{"formula": "Mg2AgInSe4", "sg": "I-42m", "xc": "r²SCAN", "lattice constant a [Å]": 6.076, "lattice constant c [Å]": 11.77, "density [g/cm³]": 4.488, "mean distance to the nearest neighbour [Å]": 2.591, "shortest distance from In to its first shell of neighbours [Å]": 2.597, "longest distance from In to its first shell of neighbours [Å]": 2.597}
{"formula": "LaFBr2", "sg": "P63/mmc", "case": "uniaxially strained by -1.5% along [11-20]", "xc": "HSE06+D3", "lattice constant a [Å]": 4.212, "lattice constant c [Å]": 14.36, "density [g/cm³]": 4.837, "mean distance to the nearest neighbour [Å]": 2.754, "shortest distance from F to its first shell of neighbours [Å]": 2.407, "longest distance from F to its first shell of neighbours [Å]": 2.441}
{"formula": "Hg3GeO4", "sg": "P1", "xc": "rVV10", "lattice constant a [Å]": 5.243, "lattice constant c [Å]": 5.790, "density [g/cm³]": 8.430, "mean distance to the nearest neighbour [Å]": 1.927}
{"formula": "wurtzite BN", "measured": "a = 2.55, c = 4.213 Å (w-BN, 298 K, X-ray structural analysis), density 3.49 g/cm³ (w-BN, wurtzite-like)", "xc": "r²SCAN", "lattice constant a [Å]": 2.546, "lattice constant c [Å]": 4.212, "density [g/cm³]": 3.485, "mean distance to the nearest neighbour [Å]": 1.562, "mean distance from B to its 4 nearest neighbours [Å]": 1.566}